DFT results

With r²SCAN, we obtain for an In atom (neighbours O at 2.05, 2.08, 2.14, 2.15 and 2.18 Å; nearest metal Zn at 3.03 Å; 5.15 Å from the defect) at an O vacancy holding one H (charge 0; as H on metal; the missing O was bonded to 1 Ga and 2 Zn; nearest metals Ga at 1.7 Å, Zn at 1.8 Å, Zn at 1.8 Å, In at 3.1 Å and Zn at 3.5 Å) in low-density amorphous structure of InGaZnO4 at 5.24 grams per cubic centimetre (remark: not checked against measurements; a learned potential made the glass; it may ionize in a larger cell; this method's Ga and In couplings were 30 to 70% too small in two measured radicals; the isotropic part lacks core polarization; this form is never the stable one in HSE06) an isotropic part of the ¹¹⁵In hyperfine tensor of 116 MHz, a ¹¹⁵In HFCC (smallest-magnitude principal component) of 113 MHz, a middle eigenvalue of the In-115 hyperfine matrix (ordered by magnitude) of 114 MHz and a ¹¹⁵In hyperfine coupling tensor principal component (largest in magnitude) of 122 MHz.
With LAK on r2SCAN geometries, we obtain for an In atom (neighbours O at 2.09, 2.20, 2.21, 2.21, 2.25 and 2.27 Å; nearest metal Zn at 3.03 Å; 3.64 Å from the defect) at an O vacancy (charge +1; the missing O was bonded to 2 In and 2 Zn; nearest metals Zn at 2.0 Å, In at 2.0 Å, In at 2.4 Å, Zn at 2.8 Å and In at 3.4 Å) in amorphous In-Ga-Zn oxide (In:Ga:Zn = 2:1:3) (remark: not checked against measurements; a learned potential made the glass; it may ionize in a larger cell; the isotropic part lacks core polarization; this form is never the stable one in HSE06) an isotropic part of the ¹¹⁵In hyperfine tensor of 93.0 MHz, a ¹¹⁵In HFCC (smallest-magnitude principal component) of 92.0 MHz, a middle eigenvalue of the In-115 hyperfine matrix (ordered by magnitude) of 93.0 MHz and a ¹¹⁵In hyperfine coupling tensor principal component (largest in magnitude) of 94.0 MHz.